According to GGA-PBEsol, TiNi2Al2 in R3m has an average volume per atom of 13.1 Å³ per atom. According to GGA-PBEsol, MgY3C in Pm-3m has an average volume per atom of 24.0 Å³ per atom.